First-principles data

When Ca2CN2O (R-3m) is calculated with MS1, the volume is 14.4 Å3/atom. We ran HISS on cubic intermetallic CrRu₂Zn (Fm3̄m) (P = 10 GPa) and found that its frequency of the lowest Γ-point optical mode (negative values denote imaginary frequencies) is 177.8 cm^-1. When trigonal gallium tin selenide GaSnSe₃ (P3̄1m) ((0001)-plane biaxial strain: -0.75%) is calculated with r²SCAN+D3(BJ), the strain perpendicular to the (0001) plane is 0.375 %. When monoclinic Pb₂Rb₂STe₂ (C2/m) is calculated with DFT (LDA), the volume is 37.5 Å3/atom. When Cr6AlGaN2 (Fm-3m) is calculated with DFT-HSE06, the calculated energy band gap is 0.00 eV. When SrMgAu2Ge2 (P-3m1) is calculated with DFT-PBEsol, the N(E) within ~0.2 eV of EF is 0.348 states/eV per atom, the Voigt–Reuss–Hill shear modulus is 35.62 GPa, the isotropic Young's modulus in the Voigt–Reuss–Hill (VRH) scheme is 91.78 GPa, the elastic tensor component C11 is 160.5 GPa, the elastic tensor component C12 is 66.47 GPa and the elastic tensor component C13 is 38.09 GPa. When tetragonal ordered Ba₀.₅Sr₀.₅MgGe (P4mm) is calculated with PET-OMat-S (machine-learned potential), the volume is 28.2 Å3/atom. We ran DFT (LDA) on InAl3PAs3 (Pmm2) (at 8 GPa) and found that its volume is 20.9 Å3/atom.